At the r²SCAN ΔSCF on r²SCAN+rVV10 geometries level, a C atom (bonded to H and 2 C; one of 9 alike) of intact adsorbed Mo(C6H6)2 on 0.25 ML O(hcp)/Ru(0001)-(2×2) (surface coverage 0.99 nm⁻²) (remark: its lab check passed, but had no case like this; partly dissociated, with a bond stretched by over 18%; at best metastable, as a reacted form is lower; a bond of the surface opens) shows a core-level C 1s binding energy (from the Fermi level, calibrated to one measured line) of 284.17 eV.